Computed values

Co2RuV [P4/mmm, #123]; DFT-r2SCAN; bulk modulus 281 GPa